| Compound | Space group | Case | Theory | Remark | Result |
|---|---|---|---|---|---|
| hafnium silicate | I-4m2 | - | DFT (PBE) | - | orientationally averaged effective hole mass (harmonic average) 4.885 mₑ |
| Na<sub>6</sub>S<sub>4</sub>Zn | P6<sub>3</sub>mc | - | DFT (PBEsol) | - | orientationally averaged effective hole mass (harmonic average) 0.707 mₑ |
| FeHf<sub>2</sub>KO<sub>6</sub> | Amm2 | - | r2SCAN meta-GGA | not the ground state | orientationally averaged effective hole mass (harmonic average) 1.832 mₑ; maximum local spin moment 3.682 μ_B |
| h-boron nitride | P6<sub>3</sub>/mmc | +1% isotropic strain within the (0001) plane | DFT-LDA | doubtful | orientationally averaged effective hole mass (harmonic average) 0.912 mₑ |